Simulation summary

YAG (Y3Al5O12), carbon at an interstitial site / G₀W₀@r²SCAN + r²SCAN relaxation energies (remark: a lower state may be missing; the host's gap may be too narrow; not converged with the cell's size; not checked against measurements) / (2+/+) CTL above the VBM: 4.11 eV / (-/2-) CTL above the VBM: 5.36 eV